{"formula": "SnCo", "sg": "P6_3/mmc, No. 194", "case": "(10-10) face, 10.0 Å film", "xc": "DFT (r2SCAN)", "mean nearest-neighbour distance [angstrom]": 2.511, "slab thickness d between the centres of the outermost atoms [angstrom]": 8.303, "separation of the closest pair of atoms [angstrom]": 2.426}
{"formula": "Sn4CuCo", "case": "film, in (11-20) orientation,, about 9 Å thick ({110} on the underlying cubic axes), with In for the outermost Sn", "xc": "DFT-PBEsol", "mean nearest-neighbour distance [angstrom]": 2.603, "geometric thickness (center to center of the outermost atoms) [angstrom]": 6.822, "minimum distance d_min from a substitution site to any atom in the rest of the slab [angstrom]": 2.594}
{"formula": "CoPSe", "sg": "Pca21", "case": "(010) surface, 11.1 Å film", "xc": "hybrid DFT (HSE06)", "mean nearest-neighbour distance [angstrom]": 2.235, "slab thickness d between the centres of the outermost atoms [angstrom]": 9.763, "separation of the closest pair of atoms [angstrom]": 2.169}
{"formula": "ZnNaCsS2", "sg": "C2/c, No. 15", "case": "(100) face, 10.0 Å film", "xc": "hybrid DFT (HSE06)", "mean nearest-neighbour distance [angstrom]": 2.612, "slab thickness d between the centres of the outermost atoms [angstrom]": 8.993, "separation of the closest pair of atoms [angstrom]": 2.298}
{"formula": "NbCuK2S4", "sg": "Fddd, No. 70", "case": "(100) face, 5.5 Å film", "xc": "DFT (r2SCAN)", "mean nearest-neighbour distance [angstrom]": 2.460, "slab thickness d between the centres of the outermost atoms [angstrom]": 6.109, "separation of the closest pair of atoms [angstrom]": 2.164}
{"formula": "TiTaIr2", "sg": "P4/mmm", "case": "(110) surface, 4.1 Å film", "xc": "DFT (r2SCAN)", "mean nearest-neighbour distance [angstrom]": 2.625, "slab thickness d between the centres of the outermost atoms [angstrom]": 2.211, "separation of the closest pair of atoms [angstrom]": 2.601}
{"formula": "AgCo", "sg": "P3m1, No. 156", "case": "(11-20) face, 8.1 Å film", "xc": "DFT (r2SCAN)", "mean nearest-neighbour distance [angstrom]": 2.489, "slab thickness d between the centres of the outermost atoms [angstrom]": 7.258, "separation of the closest pair of atoms [angstrom]": 2.300}
{"formula": "RuPdP", "sg": "F-43m", "case": "(110) surface, 5.9 Å film", "xc": "DFT (r2SCAN)", "mean nearest-neighbour distance [angstrom]": 2.363, "slab thickness d between the centres of the outermost atoms [angstrom]": 3.949, "separation of the closest pair of atoms [angstrom]": 2.332}
{"formula": "Pt6Ba2SiAs", "sg": "R-3m, No. 166", "case": "(11-20) face, 6.7 Å film", "xc": "DFT (r2SCAN)", "mean nearest-neighbour distance [angstrom]": 2.560, "slab thickness d between the centres of the outermost atoms [angstrom]": 5.587, "separation of the closest pair of atoms [angstrom]": 2.374}
{"formula": "Al5CuNi4", "sg": "P4/mmm, No. 123", "case": "(110) face, 8.2 Å film", "xc": "DFT (r2SCAN)", "mean nearest-neighbour distance [angstrom]": 2.438, "slab thickness d between the centres of the outermost atoms [angstrom]": 6.324, "separation of the closest pair of atoms [angstrom]": 2.375}
{"formula": "RhTeBr", "sg": "P3m1, No. 156", "case": "atomically thin sheet, 1 layer", "xc": "r2SCAN+D3(BJ)", "mean nearest-neighbour distance [angstrom]": 2.598, "geometric thickness (center to center of the outermost atoms) [angstrom]": 2.948, "length of lattice vector a [angstrom]": 3.735}
{"formula": "AlAg3Au4", "sg": "P4/mmm, No. 123", "case": "(110) face, 10.5 Å film", "xc": "DFT (r2SCAN)", "mean nearest-neighbour distance [angstrom]": 2.762, "slab thickness d between the centres of the outermost atoms [angstrom]": 9.052, "separation of the closest pair of atoms [angstrom]": 2.618}
{"formula": "Zn5Pd6Fe", "sg": "C2/m, No. 12", "case": "(100) face, 19.6 Å film", "xc": "DFT (r2SCAN)", "mean nearest-neighbour distance [angstrom]": 2.609, "slab thickness d between the centres of the outermost atoms [angstrom]": 17.65, "separation of the closest pair of atoms [angstrom]": 2.548}
{"formula": "MgCuSb", "sg": "P63mc", "case": "(10-10) surface, 7.5 Å film", "xc": "DFT (r2SCAN)", "mean nearest-neighbour distance [angstrom]": 2.575, "slab thickness d between the centres of the outermost atoms [angstrom]": 6.441, "separation of the closest pair of atoms [angstrom]": 2.468}
{"formula": "Al2ZrSi", "sg": "I4/mmm, No. 139", "case": "(100) face, 3.8 Å film", "xc": "DFT (r2SCAN)", "mean nearest-neighbour distance [angstrom]": 2.712, "slab thickness d between the centres of the outermost atoms [angstrom]": 2.383, "separation of the closest pair of atoms [angstrom]": 2.677}
{"formula": "YPo", "sg": "Fm-3m", "case": "(001) surface, 6.2 Å film", "xc": "DFT (r2SCAN)", "mean nearest-neighbour distance [angstrom]": 3.159, "slab thickness d between the centres of the outermost atoms [angstrom]": 4.038, "separation of the closest pair of atoms [angstrom]": 3.159}
{"formula": "InCuSrSe3", "sg": "P2_1/m, No. 11", "case": "(001) face, 17.0 Å film", "xc": "hybrid DFT (HSE06)", "mean nearest-neighbour distance [angstrom]": 2.662, "slab thickness d between the centres of the outermost atoms [angstrom]": 15.09, "separation of the closest pair of atoms [angstrom]": 2.457}
{"formula": "CuNiY", "sg": "Pmma, No. 51", "case": "(100) face, 10.0 Å film", "xc": "DFT (r2SCAN)", "mean nearest-neighbour distance [angstrom]": 2.493, "slab thickness d between the centres of the outermost atoms [angstrom]": 8.141, "separation of the closest pair of atoms [angstrom]": 2.282}
{"formula": "Al4NiSc", "sg": "P2_1/m, No. 11", "case": "(110) face, 3.8 Å film", "xc": "DFT (r2SCAN)", "mean nearest-neighbour distance [angstrom]": 2.405, "slab thickness d between the centres of the outermost atoms [angstrom]": 2.742, "separation of the closest pair of atoms [angstrom]": 2.309}
{"formula": "CdSeO4", "sg": "Pmn2_1, No. 31", "case": "(100) face, 13.1 Å film", "xc": "DFT (r2SCAN)", "mean nearest-neighbour distance [angstrom]": 1.751, "slab thickness d between the centres of the outermost atoms [angstrom]": 12.51, "separation of the closest pair of atoms [angstrom]": 1.641}
{"formula": "PdTi5", "sg": "Cmmm, No. 65", "case": "(100) face, 4.4 Å film", "xc": "DFT (r2SCAN)", "mean nearest-neighbour distance [angstrom]": 2.620, "slab thickness d between the centres of the outermost atoms [angstrom]": 2.416, "separation of the closest pair of atoms [angstrom]": 2.529}
{"formula": "ZnCd2Se3", "sg": "P31m, No. 157", "case": "(10-10) face, 6.3 Å film", "xc": "DFT (r2SCAN)", "mean nearest-neighbour distance [angstrom]": 2.482, "slab thickness d between the centres of the outermost atoms [angstrom]": 4.616, "separation of the closest pair of atoms [angstrom]": 2.373}
{"formula": "RhPtPd2Ga2", "case": "(110) film, about 7 Å thick (on the ordered crystal's own axes), with Sn for the outermost Ga", "xc": "DFT-PBEsol", "mean nearest-neighbour distance [angstrom]": 2.524, "geometric thickness (center to center of the outermost atoms) [angstrom]": 6.512, "minimum distance d_min from a substitution site to any atom in the rest of the slab [angstrom]": 2.628}
{"formula": "Mg3La3Pt2Pd", "sg": "P-62m", "case": "(10-10) surface, 19.8 Å film", "xc": "DFT (r2SCAN)", "mean nearest-neighbour distance [angstrom]": 2.871, "slab thickness d between the centres of the outermost atoms [angstrom]": 18.73, "separation of the closest pair of atoms [angstrom]": 2.695}
{"formula": "PtIr", "sg": "P4/nmm, No. 129", "case": "(100) face, 5.5 Å film", "xc": "DFT (r2SCAN)", "mean nearest-neighbour distance [angstrom]": 2.534, "slab thickness d between the centres of the outermost atoms [angstrom]": 3.901, "separation of the closest pair of atoms [angstrom]": 2.476}
{"formula": "ordered CdS0.6Se0.4", "sg": "Cm, No. 8", "case": "(010) face, 8.4 Å film", "xc": "DFT (r2SCAN)", "mean nearest-neighbour distance [angstrom]": 2.518, "slab thickness d between the centres of the outermost atoms [angstrom]": 6.923, "separation of the closest pair of atoms [angstrom]": 2.471}
{"formula": "Sr5Si4", "sg": "C2/m, No. 12", "case": "(010) face, 7.2 Å film", "xc": "DFT (r2SCAN)", "mean nearest-neighbour distance [angstrom]": 2.875, "slab thickness d between the centres of the outermost atoms [angstrom]": 5.303, "separation of the closest pair of atoms [angstrom]": 2.338}
{"formula": "LiO2", "sg": "Pbca, No. 61", "case": "(001) face, 7.4 Å film", "xc": "DFT (r2SCAN)", "mean nearest-neighbour distance [angstrom]": 1.551, "slab thickness d between the centres of the outermost atoms [angstrom]": 6.149, "separation of the closest pair of atoms [angstrom]": 1.331}
{"formula": "Ir3V", "sg": "P6_3/mmc, No. 194", "case": "(0001) face, 4.3 Å film", "xc": "DFT (r2SCAN)", "mean nearest-neighbour distance [angstrom]": 2.486, "slab thickness d between the centres of the outermost atoms [angstrom]": 2.045, "separation of the closest pair of atoms [angstrom]": 2.486}
{"formula": "ordered LaNiAs0.5P0.5", "sg": "P-6m2, No. 187", "case": "(11-20) face, 6.1 Å film", "xc": "DFT (r2SCAN)", "mean nearest-neighbour distance [angstrom]": 2.493, "slab thickness d between the centres of the outermost atoms [angstrom]": 4.366, "separation of the closest pair of atoms [angstrom]": 2.199}
{"formula": "Ru2Sc3Mg", "sg": "P4/mmm, No. 123", "case": "(110) face, 9.1 Å film", "xc": "DFT (r2SCAN)", "mean nearest-neighbour distance [angstrom]": 2.740, "slab thickness d between the centres of the outermost atoms [angstrom]": 6.896, "separation of the closest pair of atoms [angstrom]": 2.593}
{"formula": "ordered Cd0.8Hg0.2O", "sg": "C2/m, No. 12", "case": "(100) face, 19.3 Å film", "xc": "DFT (r2SCAN)", "mean nearest-neighbour distance [angstrom]": 2.219, "slab thickness d between the centres of the outermost atoms [angstrom]": 18.26, "separation of the closest pair of atoms [angstrom]": 2.048}